Calculated properties

MgInGaS4 [I-4], at 300 K
functional: r²SCAN
lattice heat conductivity: 8.2 W/mK
k_L (no isotope scattering): 8.3 W/mK
lattice thermal conductivity at a grain size of 100 nm: 4.1 W/mK
phonon thermal diffusivity: 5.2 mm²/s
C_V per unit volume: 1.57 MJ/(m³ K)
heat-capacity-weighted relative anharmonic linewidth (% of phonon frequency): 0.93